First-principles data

r²SCAN shifted to the HSE06 gap run on TaPaIn2O8 (Cmmm) finished: index of refraction along a at a wavelength of 589 nm = 2.14, b-axis refractive index at 589 nm = 1.98, real part of the refractive index for E ∥ c at 589 nm = 2.18
r²SCAN+SOC run on Rb2KTcO4 (I-4) finished: r2SCAN band gap with spin-orbit coupling = 1.07 eV